According to DFT (LDA), Mg2Co3Fe3C2 in No. 99 has an average DOS within approximately ±0.2 eV of the Fermi level of 0.812 states/eV per atom, an electron spin polarization in an energy window around EF of -60.27 % and a max. atomic spin moment ms of 1.355 μ_B.

At the DFT-PBEsol level, AgIn in P2/m (remark: doubtful) shows an energy relative to the R-3m ordering of -8.383 meV per atom.

At the DFT-PBEsol level, ordered Si0.125Ge0.875 in No. 215 (+2% biaxial strain in the (110) plane) shows a volume per atom of 23.3 Å³/atom.

At the DFT-HSE06 level, In2PAs in P-4m2 (-3% biaxial strain in the (001) plane) shows a theoretical electronic band gap of 0.70 eV.